Simulation summary

(1̄11) crystal plane of beta-phase ZrF₄, as a surface, ligand transfer F* + Si(CH3)4 → CH3* + SiF(CH3)3, which hands CH3 to a top Zr atom (originally bonded to 6 F), A = 1.80 nm² per surface cell; r2SCAN+rVV10; new carbon–zirconium bond length in the product 2.18 Å